Calculations on the (010) surface of Sc2Mo3Ge4 (Pnma) (ending in Ge over Sc) with r²SCAN yield a change in distance of the outermost Ge atoms from the slab midplane on relaxation of 0.06 Å.

With r²SCAN, we obtain for the (10-11) surface of α-NaFeO2-type SrHfN2 (R-3m) (ending in half a plane of Sr over N) (remark: The ionisation energy lies outside the usual range, so it may be wrong) a change in distance of the outermost Sr atoms from the slab midplane on relaxation of 0.43 Å.

Calculations on a BiGa4As3(100) slab (P-43m) (a half-occupied layer of BiAs termination above 2 Ga) with r2SCAN+rVV10 yield a change in distance of the outermost Bi atoms from the slab midplane on relaxation of 0.26 Å and a change in distance of the outermost As atoms from the slab midplane on relaxation of -0.08 Å.

Calculations on a Sc4As3Te(0001) slab (P63/mmc) (a half-occupied layer of Te termination above Sc) with r²SCAN yield a change in distance of the outermost Te atoms from the slab midplane on relaxation of -0.02 Å.

With r²SCAN, we obtain for a Heusler TiCo2Ge(100) slab (a half-occupied layer of Co termination above TiGe) a change in distance of the outermost Co atoms from the slab midplane on relaxation of -0.20 Å.

Calculations on a Fe3Sr8N8(010) slab (C2/m) (Fe3Sr8N8 termination above Fe3Sr8N8) with r²SCAN yield a change in distance of the outermost Fe atoms from the slab midplane on relaxation of -0.12 Å.

Calculations on a MoScF6(100) slab (Fm-3m) (a half-occupied layer of F termination above ScMoF4 and 2 F) with r2SCAN+U yield a change in distance of the outermost F atoms from the slab midplane on relaxation of -0.01 Å.

Calculations on a GaZr2(101) slab (I4/mcm) (Zr termination above Ga) with r²SCAN yield a change in distance of the outermost Zr atoms from the slab midplane on relaxation of -0.20 Å.

Calculations on a Sn2Al2Ba3(011) slab (Immm) (a half-occupied layer of Ba termination above Ba and Sn) with r²SCAN yield a change in distance of the outermost Ba atoms from the slab midplane on relaxation of -0.30 Å.

With r²SCAN, we obtain for the (001) surface of Rh2S3 (Pbcn) (ending in half a plane of S over S and Rh) a change in distance of the outermost S atoms from the slab midplane on relaxation of -0.07 Å.

Calculations on the (001) surface of Pt5GaP (P4/mmm) (ending in half a plane of P over 2 Pt) with r²SCAN yield a change in distance of the outermost P atoms from the slab midplane on relaxation of -0.31 Å.

Calculations on a BeHgTe2(110) slab (I-42d) (Te termination above HgBe) with r2SCAN+rVV10 yield a change in distance of the outermost Te atoms from the slab midplane on relaxation of 0.19 Å.

Calculations on an Al2NiHo(010) slab (Cmcm) (Ho termination above 2 Al) with r²SCAN yield a change in distance of the outermost Ho atoms from the slab midplane on relaxation of -0.18 Å.

With r²SCAN, we obtain for a MoZnBa2O6(110) slab (Fm-3m) (2 O termination above Ba2ZnMoO2) a change in distance of the outermost O atoms from the slab midplane on relaxation of -0.09 Å.

With r²SCAN, we obtain for the (10-10) surface of Zr3Ru3Ge2Si (P-62m) (ending in Zr over Ge) a change in distance of the outermost Zr atoms from the slab midplane on relaxation of -0.18 Å.

With r²SCAN, we obtain for the (001) surface of CsMgCl3·6H2O (C2/c) (ending in half a plane of CsCl2 over H) a change in distance of the outermost Cs atoms from the slab midplane on relaxation of 0.13 Å.

Calculations on a WBaS4(011) slab (P21/c) (S termination above S, Ba, W and S) with r2SCAN+rVV10 yield a change in distance of the outermost S atoms from the slab midplane on relaxation of -0.04 Å.

With r²SCAN, we obtain for a double perovskite BiYBa2O6(110) slab (Fm-3m) (a half-occupied layer of O termination above a half-occupied layer of O and Ba2YBiO2) a change in distance of the outermost O atoms from the slab midplane on relaxation of -0.57 Å.

With r²SCAN, we obtain for an AlPdTb(10-10) slab (P-62m) (Tb termination above Pd) a change in distance of the outermost Tb atoms from the slab midplane on relaxation of -0.18 Å.

Calculations on a GaPd2Ca2(110) slab (C2/c) (Ca termination above Pd) with r²SCAN yield a change in distance of the outermost Ca atoms from the slab midplane on relaxation of -0.19 Å.

Calculations on the (112) facet of SrCu2(BO3)2 (SCBO) (I4/mcm) (O (out of 3 O) termination above B, 2 O, Cu, 2 O (out of 3 O) and Sr2Cu2B2O2) with r²SCAN yield a change in distance of the outermost O atoms from the slab midplane on relaxation of -0.95 Å.

Calculations on a SnNiEr(001) slab (Pnma) (Er termination above NiSn) with r²SCAN yield a change in distance of the outermost Er atoms from the slab midplane on relaxation of -0.33 Å.

Calculations on a GdLiCl4(101) slab (I41/a) (Cl termination above Li) with r²SCAN yield a change in distance of the outermost Cl atoms from the slab midplane on relaxation of -0.41 Å.

With r2SCAN+rVV10, we obtain for a ScAs3S6(10-1) slab (P21/m) (As termination above S and S) a change in distance of the outermost As atoms from the slab midplane on relaxation of 0.05 Å.